We ran transition-state theory on r²SCAN+rVV10 on the reaction SiH2Cl* → SiHCl* + H* (decomposition of an adsorbed fragment; the group's H moves to a surface Si atom that is two bonds from its site, and its Si atom bonds to a surface Si atom that is two bonds from its site) at the two atoms of one dimer (Si-SiH2Cl and Si-Cl) on otherwise clean Si(001)-2×1, strained by −3.0% in its plane (2.22 nm² cell) (remark: this method missed its lab check on barriers; a state with two lone dangling bonds may have a lower, spin-polarized form; the saddle may be that of another motion) and found that its base-10 logarithm of the barrier-crossing rate constant in s⁻¹ at 400 °C is 4.3, its base-10 logarithm of the barrier-crossing rate constant in s⁻¹ at 600 °C is 6.1, its base-10 logarithm of the barrier-crossing rate constant in s⁻¹ at 800 °C is 7.3 and its base-10 logarithm of the barrier-crossing rate constant in s⁻¹ at 1000 °C is 8.1.